Calculations on the (100) surface of NiAu2In [I4/mmm] (8.1 Å film) with r²SCAN (remark: doubtful) yield a density of states within about 0.2 eV of the Fermi level of 0.535 states/eV per atom.

Calculations on Be substituting for Mg in MgSiO3 post-perovskite [Cmcm] (1 in 6) with HSE06 yield a calculated widest gap near the Fermi level of 6.781 eV and a calculated gap between filled and empty levels of 6.781 eV. Measurements on undoped MgSiO3 (enstatite, Pbca) find a band gap of 8.8 eV (300 K, normal-incidence specular reflectance).

Calculations on the (110) facet of tetragonal Nb5IrRh4 [P4/mmm] (6.0 Å film) with r2SCAN+D3(BJ)-ATM yield a work function of 4.41 eV.

With r²SCAN, we obtain for P substituting for O (site 2 of 5) in Li4MoO5 [P-1] (1 in 20) a lattice constant a of 5.086 Å, a lattice constant b of 5.168 Å, a lattice constant c of 8.052 Å, a mean distance from the doped site to its 6 nearest neighbours of 2.427 Å and a change in volume per atom of 7.086 %.

Calculations on the (010) facet of monoclinic In2Ga2As3Sb [Cm] (8.4 Å film) with HSEsol yield an ionization potential of 5.30 eV.

With PET-OMat-S (machine-learned potential), we obtain for vacancy-ordered double perovskite Cs2TeCl6 an energy of formation of -1.52 eV per atom.

With MACE-MPA-0 (machine-learned potential), we obtain for the (001) surface of WCo8 [I4/mmm] (7.0 Å film) a surface energy of 2.75 J/m².

With r²SCAN, we obtain for a neutral zinc antisite on the yttrium site in tetragonal Y2AuZn7 [P-4m2] (30-atom cell, from the pure elements) a defect formation energy of 2.93 eV.

Calculations on monoclinic W4Te7S [Pm] with PET-MAD-S 1.6 (machine-learned potential) (remark: doubtful: it includes the strain energy of another functional's geometry) yield an energy of mixing from WTe2 and WS2 in the Pmn21 structure of 35.67 meV/atom.

Calculations on tetragonal Sc2HfZr4Ti [P4/mmm] with r²SCAN yield a lattice constant a of 4.506 Å and a lattice constant c of 8.876 Å.

With optPBE-vdW, we obtain for an arsenic dopant on a sulfur site (site 3 of 3) in trigonal Hf2PtS6 [P-3m1] (1 in 24) a calculated gap between filled and empty levels of 0.000 eV.

Calculations on a neutral missing silver atom in orthorhombic CaAg2 [Imma] (24-atom cell, Ag-rich) with PBEsol yield a defect formation energy of 0.65 eV.

With r2SCAN+SOC, we obtain for the (110) facet of tetragonal Cd2SSe [I41/amd] (5.9 Å film) a work function of 5.01 eV.

With PBEsol, we obtain for a neutral chlorine antisite on the copper site in tetragonal La5Cu4P4O4Cl2 [I4/mmm] (38-atom cell, from the pure elements) (remark: doubtful: the cell, or its vacuum, may be too small for this result) a defect formation energy of 1.02 eV.

With r2SCAN+SOC, we obtain for a neutral Al vacancy (6-fold site) in Co2AgCu2Al5 [Cm] (30-atom cell, from the pure elements) (remark: doubtful: it includes the strain energy of another functional's geometry) a defect formation energy of 2.56 eV.

With PET-MAD-S 1.6 (machine-learned potential), we obtain for a calcium dopant on a magnesium site in rhombohedral Mg2NiCu3 [R-3m] (1 in 8) a substitution energy of 0.05 eV.

With M06-SX, we obtain for a palladium dopant on a magnesium site in tetragonal MgGeP2 [I-42d] (1 in 8) a calculated gap between filled and empty levels of 0.858 eV.

With MACE-MPA-0 (machine-learned potential), we obtain for PdAu4Ag4 [I4/mmm] a volume of 17.6 Å³ per atom.

Calculations on tetragonal MnPd8 [I4/mmm] with SevenNet-0 (machine-learned potential) (remark: without LO-TO splitting) yield a top optical phonon of 162 cm⁻¹.

Calculations on an aluminum dopant on an indium site in orthorhombic InGaBAs3 [Imm2] (1 in 5) with HSE06 yield a calculated widest gap near the Fermi level of 0.898 eV and a calculated gap between filled and empty levels of 0.898 eV.

Calculations on the (001) facet of tetragonal Mg4In4Sn [I4/mmm] (6.6 Å film) with v2-sregTM (remark: doubtful) yield a density of states within about 0.2 eV of the Fermi level of 0.522 states/eV per atom.

With HISS, we obtain for a sheet of ZrVSe4 [P2/m] (1 layer) a calculated band gap of 0.00 eV.

Calculations on Mg2HgZnSe3S [Cm] with PET-OMat-S (machine-learned potential) yield a bulk modulus of 49 GPa.

With r2SCAN+rVV10, we obtain for the (010) facet of monoclinic MgLu2TiO6 [P21/c] (5.5 Å film) an electron affinity of 2.43 eV.